crystal & space group & functional & E$_{form}$ [eV per atom] & observed \\
\hline
GdMgNi$_{3}$Pt & #160 & r2SCAN+rVV10 & -0.52 & - \\
Cu2ZnTcO6 & P1 & r2SCAN & -1.09 & - \\
BeI2 & P42/nmc & r2SCAN+U+rVV10 & -0.62 & BeI2 (phase not stated): formation enthalpy -192.5 kJ/mol (298.15 K) \\
ZrCd$_{3}$ & #221 & r2SCAN & -0.14 & - \\
Na2Co5I12 & P2/m & r2SCAN+U & -0.52 & - \\
Yb$_{2}$NiH & #63 & r2SCAN & -0.38 & - \\
K$_{2}$COS$_{2}$·2H$_{2}$O & #1 & r2SCAN & -1.07 & - \\
CsPtPb$_{4}$ & #140 & r2SCAN & -0.28 & - \\
B$_{3}$C$_{2}$N$_{3}$ & #44 & r2SCANh & -0.91 & - \\
HfMnSb & P63/mmc & r2SCAN & -0.28 & - \\
MoS$_{3}$ & #204 & PBE & -0.35 & MoS3 (phase not stated): formation enthalpy -61 kcal/mol, or -0.661 eV/atom (298 K) \\
U$_{6}$Ni & #140 & PBE & -0.02 & - \\
BaY(BO3)(CO3) & P21/m & r2SCAN & -2.89 & - \\
Ra$_{2}$SbBr & #225 & HSEsol & -1.57 & - \\
HfTa2B6 & P6/mmm & r2SCAN & -0.82 & - \\
LuScAs$_{2}$ & #115 & r2SCAN & -1.12 & - \\